DFT results

r2SCAN gives Ag8ZnAl2 (space group C2/m) a shortest Ag–Al bond length of 2.73 Å and a shortest Ag–Zn bond length of 2.75 Å.

r2SCAN predicts that NbMn2B4 (space group Immm) has a bulk modulus K of 254 GPa.

HSE06 gives Rb3Mo2Br9 (space group P63/mmc) a calculated band gap Eg of 3.3 eV.

r2SCAN predicts that ScZr6Fe2 (space group C2/m) has a maximum ρλ over the transport axes of 43.0 ×10⁻¹⁶ Ω m².

r2SCAN gives V2Co3Ni3 (space group Pmmm) a modulus of rigidity of 121 GPa, a Young modulus of 301 GPa, a Poisson ratio of 0.25, a mass density of 8.65 g/cc, a modulus of hydrostatic compression of 199 GPa and a universal anisotropy index A^U of 0.76.

r2SCAN gives ordered CaHg0.75Cd0.25 (space group R-3m) an electronic density of states N(EF) with SO coupling of 0.54 per eV per atom.

r2SCAN shifted to the HSE06 gap gives SrMnPuO6 (space group P-31c) a calculated onset energy in excess of the band gap Eg of 0.03 eV, a photon energy hν at the 10 per micron onset of direct absorption of 4.02 eV, an α at 589 nm (direct transitions only) of 0.00 per μm and a theoretical maximum power conversion efficiency of a 0.5 μm thick solar cell from direct absorption of 6.9 %.

r2SCAN predicts that Y2Ir2In3 (space group C2/m) has an yttrium 4d density of states at the Fermi energy per eV per yttrium atom of 0.54, an iridium 5d density of states at the Fermi energy per eV per iridium atom of 0.29, an indium 5s density of states at the Fermi energy per eV per indium atom of 0.040 and an indium 5p density of states at the Fermi energy per eV per indium atom of 0.35.